crystal, space group, case, theory, remark, result
monoclinic HfO2, P21/c, "C on O's site next to Sc on Hf's site, charge +1, spin 1, on the O site with 3 Hf at a mean 2.08 Å, about C1 symmetry, nucleus: Hf with 7 O at 2.03 to 2.32 Å, 3.16 Å from the atom with the most spin", DD-PBE0 on HSE06 geometries, the ground state is unsure, Voronoi atomic spin population ρ 0.021 electrons
silicon, -, "complex of Se at a substitutional site and Sn at a substitutional site (Se_Si–Sn_Si), charge +1, spin 1/2, about C3v symmetry, nucleus: Si with 3 Si at 2.34 Å and 1 Se at 2.51 Å, with the most spin, mean of 3 alike", HSE06, probably depends on the cell's size, Voronoi atomic spin population ρ 0.125 electrons; net s-electron spin within the atom's projector augmented-wave sphere 0.004 electrons; net p-electron spin within the atom's projector augmented-wave sphere 0.043 electrons
anatase TiO2, I41/amd, "vanadium (V, which isn't a vacancy) on Ti's site, charge +2, spin 1/2, about C1 symmetry, nucleus: Ti with 6 O at 1.88 to 2.23 Å, 2.23 Å from the atom with the most spin", r2SCAN on HSE06 geometries, "a lower, rearranged state exists", Voronoi atomic spin population ρ -0.011 electrons
alpha-Al2O3, R-3c, "Y on Al's site next to Zr on Al's site, charge 0, spin 1/2, about C3 symmetry, nucleus: Y with 6 O at 2.08 to 2.28 Å, part of the defect, 2.86 Å from the atom with the most spin", r2SCAN on HSE06 geometries, -, Voronoi atomic spin population ρ 0.117 electrons